Simulation summary

We ran HSE06 on r2SCAN geometries on a Ga atom (bonded to 4 O; 2.43 Å from the defect) at an O vacancy holding one H (charge -1; as H on metal; the missing O was bonded to 3 Ga; nearest metals Ga at 1.9 Å, Ga at 2.4 Å, Ga at 2.5 Å, Ga at 2.7 Å and Zn at 3.4 Å) in a-InGaZnO4 obtained at a quenching rate of 3 K ps⁻¹ (remark: such values missed their lab check; a learned potential made the glass; it may ionize in a larger cell; metals trap two of the electrons, and in HSE06 such forms are almost never as stable as charge +1) and found that its C_Q(⁷¹Ga) is 18.7 MHz.